Calculated properties

When the (110) surface of Au4Si (I-42m) (4.0 Å film) is calculated with DFT-r2SCAN (remark: doubtful), the vacuum work function is 4.65 eV. We ran r2SCAN+SOC on the orthorhombic WRhPt (1 0 0) surface (Imm2) (thickness t = 6.8 Å) and found that its vacuum work function is 4.63 eV.